First-principles data

HSE06 on r2SCAN geometries run on amorphous InGaZnO4 generated with a cooling rate of 270 K/ps, O atom (neighbours Zn at 2.00 Å (which has 5 O), Zn at 2.03 Å (4 O), In at 2.07 Å (4 O), In at 2.30 Å (4 O); 3.05 Å from the defect) at an O vacancy holding one H (charge 0; as H on metal; the missing O was bonded to 2 In and 1 Ga; nearest metals Ga at 1.7 Å, In at 2.3 Å, In at 3.3 Å, Ga at 3.5 Å and Zn at 3.7 Å) (remark: a learned potential made the glass; this form is never the stable one in HSE06) finished: net s spin on the atom (in its PAW sphere) = 0.007 electrons, net p spin on the atom (in its PAW sphere) = 0.066 electrons